DFT results

PbCdBr4 (No. 10) by PBE0 -> calculated band gap 4.2 eV
Zr10AlPb6Sn (No. 162) by r2SCAN meta-GGA -> a-axis length 8.879 Å, unit-cell edge length c 5.978 Å, crystallographic density D_x 9.363 g/cm3, average nearest-neighbor distance ⟨d_NN⟩ 2.926 Å, minimum first-shell coordination distance d_min of Pb 3.027 Å, longest Pb–neighbour distance in the first coordination sphere 3.753 Å
Fe3Co4Pt (No. 65), uniaxially strained by +2.4% along [001] by DFT (PBEsol) -> magnetization M 1.9 μB/atom
CoNiF4 (No. 65) by SevenNet-0 (machine-learned potential) (remark: without LO-TO splitting) -> highest Γ-point phonon frequency 429 cm^-1